Computed values

formula  space group  functional  density [g/cm³]  energy above competing phases [meV/atom]  cohesive energy [eV/atom]
BaTlCsTe₃  Cmcm  PBE  4.98  43  2.93